DFT results

the gas-phase dissociation Ti(NH2)2(NMe2)⁺ → Ti(NH2)2 + NMe2⁺ / ωB97M-V//ωB97X-D3(BJ) (remark: not checked against measurements; unsure, as CCSD(T) disagrees; a ground state's spin is unsure; the ion is taken intact, though it has a lower isomer) / dissociation energy at 0 K: 6.19 eV